| formula | symmetry | theory | cell volume per atom [Å³/atom] |
|---|---|---|---|
| orthorhombic W2Co2Ni3 | Cmmm | GGA-PBEsol | 12.0 |
| In5P2AsSb2 | I-4m2 | r²SCAN | 29.9 |